With PBEsol, we obtain for Er2SbO2 [I4/mmm] (on the lattice of La2SbO2) a DOS within ~0.2 eV of E_F of 2.654 states/eV per atom, a spin polarization near the Fermi level of -92.06 % and a highest spin magnetic moment among all atomic sites of 2.695 μ_B.